Computed values

r²SCAN+D3(BJ)-ATM predicts that CsLiCdO₂ (space group C2/m, No. 12) (remark: doubtful) has a hole effective mass (harmonic mean over directions) of 2.302 m0.
vdW-DF2 predicts that ZrNbS₃Te (space group P3m1, No. 156) has a density of states within about 0.2 eV of the Fermi energy of 0.679 states/eV per atom.
SCAN+rVV10 gives tetragonal SiS₂ (space group I4̄2d, No. 122) (strained +1.12% in shear between [110] and [001]) a strain energy of 0.402 meV atom⁻¹ and a τ_shear of 0.504 GPa.
HISS+SOC predicts that WRuN₂ (space group P3m1, No. 156) (remark: doubtful: it relaxed to a cell whose proportions differ from the given one's by over 8%) has an atomic volume of 12 Å³ per atom.
r2SCAN predicts that Ag₂BiAsO₆ (space group C2, No. 5) has an average distance between Ag and its 4 nearest neighbours of 2.344 Å.
rigid-ion Morse (force field) gives SnGeO4 (space group Pmmm) (+3% uniaxial strain along [100]) a lowest zone-centre optic mode frequency (negative when imaginary) of 50.85 cm⁻¹.
HSE06 predicts that Cu3Au-type HfIr₃ (P = 2 GPa) has a computed band gap of 0.0 eV.
HSE06+D3 predicts that SiNH₆F (space group R3m, No. 160) (remark: without LO-TO splitting) has a highest Γ-point phonon frequency of 2955 cm⁻¹.
PET-MAD-S 1.6 (machine-learned potential) gives VWN (space group Imma) (remark: without LO-TO splitting) a highest Γ-point phonon frequency of 611 cm⁻¹.
mTASK predicts that Cd₃In₂GaP₃Se₃ (space group Cm, No. 8) (P = 3 GPa) has a computed minimum direct band gap of 2.099 eV.
PBEsol gives MoIr₅Al₄ (space group P4/mmm, No. 123) an atomic volume of 14 Å³ per atom.
HSE06 gives AlLaZnIn₂ (space group I4mm, No. 107) a density of states within about 0.2 eV of the Fermi energy of 0.218 states/eV per atom.
HSE06 gives diamond-cubic Ge (space group Fd3̄m, No. 227) (P = 3 GPa) a computed band gap of 0.9 eV.
r²SCAN+SOC gives RhPt (space group P4/mmm) a density of states within about 0.2 eV of the Fermi energy of 1.565 states/eV per atom.
PBEsol predicts that Mo2Rh3Ni (space group P-6m2) (remark: doubtful) has a net magnetization of 0.1 Bohr magnetons per atom.
r2SCAN gives CdGa₄P₄Se (space group R3m, No. 160) (+1% [0001] uniaxial strain, lateral dimensions fixed) (remark: without LO-TO splitting) a highest Γ-point phonon frequency of 369 cm⁻¹.
SCAN+rVV10 predicts that AuAsTe₄ (space group C2/m, No. 12) (P = 6 GPa) has a computed band gap of 0.0 eV.
HSE06 predicts that Y₂Rh₂PbSi (space group Imma, No. 74) has a density of states within about 0.4 eV of the Fermi energy of 0.426 states/eV per atom, a G_VRH of 50.23 GPa, a Hill Young's modulus EH of 127.0 GPa, a highest zone-center phonon frequency of the computed cell of 314.0 cm⁻¹, a mixing enthalpy with respect to P4/nmm YRhSi and P4/nmm YRhPb of 59.70 meV atom⁻¹ and a VRH Poisson's ratio of 0.265.
r2SCAN predicts that Sc₂HfCu₂ (space group P3̄m1, No. 164) has a formation energy from the elements of 0.0 eV atom⁻¹.
LDA gives ordered Sc₀.₅In₀.₅N (space group R3̄m, No. 166) a CBM effective mass of 0.70 m0.
r²SCAN+D3(BJ) gives Bi₃SbSe₂Te₄ (space group R3m, No. 160) (ε_[11̄00] = +1.5%, uniaxial) (remark: without LO-TO splitting) a highest Γ-point phonon frequency of 172 cm⁻¹.
MACE-MPA-0 (machine-learned potential) gives W₂Nb₂CN₃ (space group Amm2, No. 38) a formation energy from the elements of -0.5 eV atom⁻¹.
r²SCAN+rVV10 predicts that Zr2SSeTe2 (space group P3m1) has a formation energy from the elements of -1.4 eV atom⁻¹.
PET-OMAD-S (machine-learned potential) predicts that PbSe2 (space group I4/mcm) (-0.75% uniaxial strain along [100]) (remark: without LO-TO splitting) has a highest Γ-point phonon frequency of 251 cm⁻¹.
r2SCAN gives CuAgCoBr₄ (space group I4̄, No. 82) an atomic volume of 28 Å³ per atom.
HSE06+D3(BJ) gives BiS₂ (space group P1̄, No. 2) (lattice fixed to that of BiSe₂) a computed minimum direct band gap of 1.472 eV.
PBEsol gives NaLiAg₂HfS₄ (space group P4̄2m, No. 111) (ε_biax = -2% in the (001) plane) an atomic volume of 23 Å³ per atom.
AM05 predicts that Mn2PtGe (space group P4/mmm) (remark: without LO-TO splitting) has a highest Γ-point phonon frequency of 272 cm⁻¹.
r2SCAN predicts that V₄MoAl (space group P4/mmm, No. 123) has a density of states within about 0.2 eV of the Fermi energy of 0.777 states/eV per atom.
Stillinger-Weber (force field) gives wurtzite CdS (ε_[112̄0] = -2%, uniaxial) a strain energy of 3.350 meV atom⁻¹ and a stress along the uniaxial loading direction (positive for tension) of -2.177 GPa.
PET-OMat-S (machine-learned potential) predicts that ordered Sr₀.₅Ca₀.₅O₂ (space group C2, No. 5) has an atomic volume of 14 Å³ per atom.
r2SCAN predicts that Nb₂Ni (space group I4/mcm, No. 140) has a phonon-induced electrical resistivity parallel to the basal plane at 300 K of 69.78 μΩ-cm, a ρc (phonon-limited, 300 K) of 48.39 μΩ-cm, an electron-phonon mass enhancement parameter λ of 0.790 and an electronic mean free path ℓ at 300 K of 1.710 nm.